Simulation summary

A neutral Nd vacancy in NdS [Fm-3m] (32-atom cell, S-rich) was studied in DFT (r2SCAN) (remark: doubtful: it includes the strain energy of another functional's geometry), where its defect formation energy equals -1.37 eV.

Neutral antisite Pd on the S sublattice (Pd_S) in PdS₂ [Pbca, orthorhombic] (24-atom supercell, S-rich conditions) was studied in PET-MAD-S 1.6 (machine-learned potential) (remark: doubtful: it relaxed to a cell whose proportions differ from the given one's by over 8%), where its defect formation energy equals 3.04 eV.

Neutral antisite Si on the C sublattice (Si_C) in CSi₇ [P4̄m2, tetragonal] (32-atom supercell, C-rich conditions) was studied in DFT (PBE) (remark: doubtful: it includes the strain energy of another functional's geometry), where its defect formation energy equals -1.52 eV.

Within SevenNet-0 (machine-learned potential), neutral antisite Zn on the Mg sublattice (Zn_Mg) in ordered Mg₀.₅Zn₀.₅O [R3̄m, rhombohedral] (28-atom supercell, elemental reference states) is found to have a defect formation energy of 2.78 eV.

Within LAK, a neutral Al vacancy (next to 3 As and 1 Sb) in Al3As2Sb [P3m1] (54-atom cell, from the pure elements) (remark: doubtful: it includes the strain energy of another functional's geometry) is found to have a defect formation energy of 3.50 eV.

Within DFT (PBEsol), neutral Cu at an interstitial site (Cuᵢ) in ordered Ga₀.₂Al₀.₈P [Cm, monoclinic] (30-atom supercell, elemental reference states) is found to have a defect formation energy of 1.62 eV.

The neutral N vacancy (V_N) (site 3 of 3) in Ti₃HfCN₃ [R3m, rhombohedral] (biaxially strained by +4.5% in the (0001) plane, supercell of 32 atoms, pure-element chemical potentials) was studied in DFT (PBEsol), where its defect formation energy equals 2.98 eV.

A neutral Hf vacancy in Hf3GeO8 [P-43m] (24-atom cell, from the pure elements) was studied in MACE-MPA-0 (machine-learned potential), where its defect formation energy equals 16.49 eV.

Within DFT-LDA, the neutral Si vacancy (V_Si) (site 4 of 6) in Si₂CGe [P3m1, trigonal] (36-atom supercell, elemental reference states) (remark: doubtful: it includes the strain energy of another functional's geometry) is found to have a defect formation energy of -1.06 eV.

Within DFT (PBEsol), a neutral Ga vacancy in a sheet of GaSe (36-atom cell, Se-rich) is found to have a defect formation energy of 1.03 eV.

The neutral Ir self-interstitial (Irᵢ) in fcc Ir (27-atom supercell, elemental reference states) was studied in GFN1-xTB (tight binding), where its defect formation energy equals 4.92 eV.

Neutral antisite Al on the P sublattice (Al_P) (site 3 of 3) in Ga₄Al₂P₃As₃ [P3m1, trigonal] (36-atom supercell, elemental reference states) was studied in MACE-MPA-0 (machine-learned potential), where its defect formation energy equals 2.09 eV.